First-principles data

- trigonal Tl3SnV2F9 (space group P-3m1): r2SCAN+U mean Bader basin volume (Tl) 27.4 Å³, mean Bader basin volume (Sn) 18.0 Å³, mean Bader basin volume (V) 10.0 Å³, mean Bader basin volume (F) 14.0 Å³
- 3R-MoSeS: r2SCAN+rVV10 bulk over shear modulus 1.49, longitudinal sound speed 4.16 km/s, transverse sound speed 2.48 km/s, mean sound speed 2.75 km/s, Debye temperature 305 K, minimum lattice thermal conductivity 0.71 W/(m K)
- tetragonal BaAu2Sn4 (space group P4_2/mnm): r2SCAN meta-GGA states at Fermi level with spin-orbit coupling 0.44 per eV per atom
- rhombohedral Tl3MnCr3Se8 (space group R-3m): r2SCAN meta-GGA sizes of spin moments (with spin-orbit coupling, Mn) 3.59 μB, sizes of spin moments (with spin-orbit coupling, Cr) 2.95 μB, net spin moment (with spin-orbit coupling) 12.08 μB per formula unit
- rhombohedral Na2InSbCl6 (space group R3): r2SCAN+rVV10 electron effective mass 2.10 electron masses
- tetragonal LaY4Mg (space group P4/mmm): r2SCAN meta-GGA log moment slope with log volume 0.63, hydrostatic bulk modulus 38.0 GPa
- monoclinic NaCuTiTeSe2 (space group P2_1/m): r2SCAN meta-GGA states at the Fermi level 0.18 per eV per atom
- Bi2PoSe2 (space group R3m): r2SCAN+rVV10 energy above hull 0.0 meV/atom, cohesive energy 2.95 eV/atom, density 8.33 g/cm³, formation energy with spin-orbit coupling -0.267 eV/atom
- hexagonal Ta2Fe3Rh (space group P6_3/mmc): r2SCAN meta-GGA mean Bader basin volume (Ta) 15.1 Å³, mean Bader basin volume (Fe) 12.1 Å³, mean Bader basin volume (Rh) 17.3 Å³
- AgCu5F12 (space group P-1): r2SCAN+U electrons per atom (filled shells, Ag 4d) 9.3, band centre from the valence band top (filled shells, Ag 4d) -2.22 eV, electrons per atom (filled shells, Cu 3d) 9.1, band centre from the valence band top (filled shells, Cu 3d) -3.01 eV, electrons per atom (filled shells, F 2p) 5.7, band centre from the valence band top (filled shells, F 2p) -3.35 eV
- Ta6W2Mo (space group C2/m): r2SCAN meta-GGA shear modulus 76.7 GPa, Young's modulus 207 GPa, Poisson ratio 0.35, density 16.6 g/cm³, hydrostatic bulk modulus 230 GPa, universal anisotropy index 0.08
- orthorhombic Nd3Ni2Sn7 (space group Cmmm): r2SCAN meta-GGA states at the Fermi level 0.29 per eV per atom
- filled skutterudite NdPt4Ge12: r2SCAN meta-GGA colour CIELAB (L*) 74, colour CIELAB (a*) 3, colour CIELAB (b*) -8, colour CIELAB (C*) 9
- monoclinic Y6CS5 (space group C2/m): r2SCAN meta-GGA mean Bader basin volume (Y) 15.0 Å³, mean Bader basin volume (C) 21.6 Å³, mean Bader basin volume (S) 26.9 Å³
- orthorhombic TlSr2FeO5 (space group Cmc2_1): r2SCAN+U shifted to the HSE06 gap computed onset above band gap 0.26 eV, onset of direct absorption at 10 per μm 3.71 eV, direct absorption at 589 nm 0.00 per μm, efficiency of an ideal solar cell 0.5 μm thick by direct absorption 5.1 %
- orthorhombic Ba2ZnZrS5 (space group Cmc2_1): r2SCAN+rVV10 field gradient Vzz (Zn) 8.24 ×10²¹ V/m², field gradient's asymmetry (Zn) 0.34, quadrupole coupling size (Zn) 24.3 MHz, highest NQR line (Zn) 7.14 MHz, field gradient Vzz (Zr) -6.69 ×10²¹ V/m², field gradient's asymmetry (Zr) 0.53
- monoclinic SrPuO2Cl (space group P2_1/m): r2SCAN meta-GGA electron mass (along b) 1.8 m_e
- monoclinic Li3CeY2Te6 (space group C2/m): r2SCAN+rVV10 electrons per atom (filled shells, Te 5p) 4.8, band centre from the valence band top (filled shells, Te 5p) -2.44 eV
- KAgF5 (space group C2/m): r2SCAN meta-GGA permittivity at 633 nm (ε1) 2.1, permittivity at 633 nm (ε2) 0.42
- orthorhombic Ra2CuO3 (space group Immm): r2SCAN meta-GGA volume 18.4 Å³ per atom
- tetragonal MgRuTaO6 (space group P4_2nm), Ru-99 Moessbauer spectrometry: r2SCAN meta-GGA isomer shift against Ru metal (Ru) 0.05 mm/s, quadrupole coupling (Ru) -0.05 mm/s, field gradient Vzz (Ru) -0.70 ×10²¹ V/m², field gradient's asymmetry (Ru) 0.31
- orthorhombic SrPd2In3 (space group Cmcm): r2SCAN meta-GGA interband ε2 (3 eV) 9.4, interband ε2 (5 eV) 5.1
- cubic LiAl5S8 (space group F-43m): r2SCAN meta-GGA r2SCAN gap without the coupling 2.64 eV
- orthorhombic PuTcPH2 (space group Cmcm): r2SCAN meta-GGA formation energy -0.67 eV per atom